Calculated properties

| compound | space group | system | functional | remark | highest-frequency Γ mode without LO–TO splitting [cm^-1] |
|---|---|---|---|---|---|
| Fe2Pt2Al | C2/m | - | MACE-MPA-0 (machine-learned potential) | without LO-TO splitting | 295 |
| rubidium zinc chloride | I4/mmm | on the lattice of Rb2CdCl4 | DFT-PBEsol | without LO-TO splitting | 251 |
| NaBeAs | P4/nmm | - | PET-OMat-S (machine-learned potential) | without LO-TO splitting | 512 |
| PtSeSO8 | Cm | +1.6% biaxial strain in the (010) plane | rVV10 | without LO-TO splitting | 1247 |
| ordered In0.75Al0.25Sb | I-42m | - | DFT (r2SCAN) | without LO-TO splitting | 300 |
| ZrV2C2 | R-3m | - | DFT (r2SCAN) | without LO-TO splitting | 602 |
| D03 Fe3Ga | Fm-3m | +6.75% shear strain between [001] and [110] | SevenNet-l3i5 (machine-learned potential) | without LO-TO splitting | 273 |
| EuMoCoP2 | I-4m2 | on the lattice of EuFeCoP2 | DFT (r2SCAN) | without LO-TO splitting | 453 |